With PBE, we obtain for L11 PtCu (R-3m) (+1% biaxial strain in the (0001) plane, other dimensions held) (remark: doubtful) a density of states within about 0.2 eV of the Fermi level of 0.457 states/eV per atom.
With LDA, we obtain for ordered Cd0.5Zn0.5Te (P3m1, no. 156) (remark: without LO-TO splitting) a highest zone-center phonon of 187 cm-1.
With LDA, we obtain for K2PtC2 (P-3m1) a calculated smallest direct gap of 0.878 eV.
Calculations on ordered Hf0.5Zr0.5O2 (P21, no. 4) ((100) biaxial strain, ε = +0.8%) with PBE yield a volume of 12.0 Å³/atom.
With PBE+U, we obtain for Gd3Ag4Ge (I4/mcm) a formation energy of -0.33 eV/atom.
Calculations on rock-salt tin arsenide with PBEsol yield a density of states within about 0.2 eV of the Fermi level of 0.319 states/eV per atom and a mean Fermi velocity of 14.83 10⁵ m/s.
With PBE+D3(BJ), we obtain for Si2GeN4 (P21/m, no. 11) a calculated band gap of 3.70 eV.
With optB88-vdW, we obtain for Ta2Si4C3Ge3 (P3m1, no. 156) a volume of 14.8 Å³/atom.